{"formula": "a shorted capacitor of polar (Pca21) ZrO2 (001) between W(110) electrodes", "case": "8 cation planes thick, bcc W strained to fit the film, abrupt single-domain model, polarization counted from cubic fluorite, with 1 O removed for each outermost cation at its top interface, polarized toward the top interface, planes counted from the interface that the polarization points away from", "xc": "r2SCAN+rVV10", "remark": "not checked against measurements", "mean cation Bader charge in cation plane 7 [e]": 2.66, "mean cation Bader charge in cation plane 8 [e]": 1.92}
{"formula": "Ta(111)/w-Al0.86Sc0.14N(0001)/Ta(111) capacitor in short circuit", "case": "8 cation planes thick, ordered alloy with zigzag chains of the rarer cation, bcc Ta strained to fit the film, abrupt single-domain model, planes counted from the interface that the polarization points away from", "xc": "r2SCAN+rVV10", "remark": "not checked against measurements; an electrode reconstructed", "mean cation Bader charge in cation plane 7 [e]": 2.32, "mean cation Bader charge in cation plane 8 [e]": 1.95}
{"formula": "a shorted capacitor of polar (Pca21) ZrO2 (001) between Mo(110) electrodes", "case": "8 cation planes thick, bcc Mo strained to fit the film, abrupt single-domain model, polarization counted from cubic fluorite, with 1/2 O removed and 1/2 F added for each outermost cation at its top interface, polarized toward the top interface, planes counted from the interface that the polarization points away from", "xc": "r2SCAN+rVV10", "remark": "not checked against measurements", "mean cation Bader charge in cation plane 7 [e]": 2.68, "mean cation Bader charge in cation plane 8 [e]": 2.22}
{"formula": "Mo(110)/w-Al0.67Sc0.33N(0001)/Mo(110) capacitor in short circuit", "case": "8 cation planes thick, ordered alloy with zigzag chains of the rarer cation, bcc Mo strained to fit the film, abrupt single-domain model, with 1/3 N removed for each outermost cation at its top interface, polarized toward the top interface, planes counted from the interface that the polarization points away from", "xc": "r2SCAN+rVV10", "remark": "not checked against measurements", "mean cation Bader charge in cation plane 7 [e]": 2.10, "mean cation Bader charge in cation plane 8 [e]": 1.48}
{"formula": "short-circuited IrAl(110)/wurtzite AlN(0001)/IrAl(110) capacitor", "case": "8 cation planes thick, CsCl-type IrAl strained to fit the film, abrupt single-domain model, polarized from bottom to top, with one N vacancy in the outermost layer at the bottom interface, one per 83 Å², neutral cell, planes counted from the interface that the polarization points away from", "xc": "r2SCAN+rVV10", "remark": "not checked against measurements; the electrode is strained by up to 5.8%; an electrode reconstructed", "mean cation Bader charge in cation plane 7 [e]": 2.40, "mean cation Bader charge in cation plane 8 [e]": 2.27}
{"formula": "(001)-oriented polar orthorhombic Hf0.5Zr0.5O2 (space group Pca2_1) between short-circuited oxygen-terminated IrO2(100) electrodes", "case": "8 cation planes thick, ordered alloy, rutile IrO2 strained to fit the film, abrupt single-domain model, polarization counted from cubic fluorite, with 1/2 O removed and 1/2 F added for each outermost cation at its top interface, polarized away from the top interface, planes counted from the interface that the polarization points away from", "xc": "r2SCAN+rVV10", "remark": "not checked against measurements", "mean cation Bader charge in cation plane 7 [e]": 2.66, "mean cation Bader charge in cation plane 8 [e]": 2.62}
{"formula": "a shorted capacitor of polar (Pca21) Hf0.5Zr0.5O2 (001) between O-ended RuO2(100) electrodes", "case": "8 cation planes thick, ordered alloy, rutile RuO2 strained to fit the film, abrupt single-domain model, polarization counted from cubic fluorite, with 1/2 O removed and 1/2 F added for each outermost cation at its top interface, polarized away from the top interface, planes counted from the interface that the polarization points away from", "xc": "r2SCAN+rVV10", "remark": "not checked against measurements", "mean cation Bader charge in cation plane 7 [e]": 2.66, "mean cation Bader charge in cation plane 8 [e]": 2.62}
{"formula": "short-circuited Mo(110)/Hf0.5Zr0.5O2(001)/Mo(110) capacitor with a polar Pca2_1 film", "case": "8 cation planes thick, ordered alloy, bcc Mo strained to fit the film, abrupt single-domain model, polarization counted from cubic fluorite, polarized from bottom to top, one added O atom between cation planes 5 and 6 from the bottom, one per 79 Å², neutral cell, planes counted from the interface the polarization points away from", "xc": "r2SCAN+rVV10", "remark": "not checked against measurements; the added atom left the layer that it was put in; the defect may be spread over several sites", "mean cation Bader charge in cation plane 7 [e]": 2.66, "mean cation Bader charge in cation plane 8 [e]": 2.34}
{"formula": "Pt(111)/w-AlN(0001)/Pt(111) capacitor in short circuit", "case": "8 cation planes thick, fcc Pt strained to fit the film, single domain, with 1/3 O added for each outermost cation at its top interface, polarized away from the top interface, planes counted from the interface that the polarization points away from", "xc": "r2SCAN+rVV10", "remark": "not checked against measurements; an electrode reconstructed; an interface reacted", "mean cation Bader charge in cation plane 7 [e]": 2.40, "mean cation Bader charge in cation plane 8 [e]": 2.35}
{"formula": "a shorted capacitor of polar (Pca21) Hf0.5Zr0.5O2 (001) between Nb(001) electrodes", "case": "8 cation planes thick, ordered alloy, bcc Nb strained to fit the film, abrupt single-domain model, polarization counted from cubic fluorite, planes counted from the interface that the polarization points away from", "xc": "r2SCAN+rVV10", "remark": "not checked against measurements", "mean cation Bader charge in cation plane 7 [e]": 2.66, "mean cation Bader charge in cation plane 8 [e]": 2.15}
{"formula": "shorted Hf0.5Zr0.5O2 FeCAP (Pca21 phase, (001) orientation) with RuAl(110) on both sides", "case": "8 cation planes thick, ordered alloy, CsCl-type RuAl strained to fit the film, abrupt single-domain model, polarization counted from cubic fluorite, with 1/2 F added for each outermost cation at its top interface, polarized away from the top interface, planes counted from the interface that the polarization points away from", "xc": "r2SCAN+rVV10", "remark": "not checked against measurements", "mean cation Bader charge in cation plane 7 [e]": 2.66, "mean cation Bader charge in cation plane 8 [e]": 2.34}
{"formula": "a shorted capacitor of wurtzite Al0.67Sc0.33N (0001) between Ti-ended TiN(111) electrodes", "case": "8 cation planes thick, ordered alloy with zigzag chains of the rarer cation, rock-salt TiN strained to fit the film, single domain, with In in place of all the outermost cations at its top interface, polarized toward the top interface, planes counted from the interface that the polarization points away from", "xc": "r2SCAN+rVV10", "remark": "not checked against measurements; the electrode is strained by up to 5.6%; an interface reacted", "mean cation Bader charge in cation plane 7 [e]": 2.05, "mean cation Bader charge in cation plane 8 [e]": 0.18}
{"formula": "wurtzite-phase Ga0.67Sc0.33N (0001) layer between two grounded N-terminated VN (111) contacts", "case": "t = 8 cation layers, ordered zigzag chains of minority cations, VN (B1) strained to film, monodomain, abrupt interfaces, layers numbered along +P", "xc": "r2SCAN+rVV10", "remark": "not checked against measurements; an electrode reconstructed", "mean cation Bader charge in cation plane 7 [e]": 1.70, "mean cation Bader charge in cation plane 8 [e]": 1.72}
{"formula": "polar tetragonal (P4mm) PbZr0.5Ti0.5O3(001) slab between the (001) faces of two short-circuited rhodium electrodes", "case": "16 cation planes thick, ending in (Zr,Ti)O2 below and PbO above, ordered alloy, fcc Rh strained to fit the film, single domain, polarized toward the top interface, planes counted from the interface that the polarization points away from", "xc": "r2SCAN+rVV10", "remark": "not checked against measurements; the electrode is strained by up to 6.0%", "mean cation Bader charge in cation plane 7 [e]": 2.46, "mean cation Bader charge in cation plane 8 [e]": 1.40, "mean cation Bader charge in cation plane 9 [e]": 2.46, "mean cation Bader charge in cation plane 10 [e]": 1.40, "mean cation Bader charge in cation plane 11 [e]": 2.46, "mean cation Bader charge in cation plane 12 [e]": 1.40}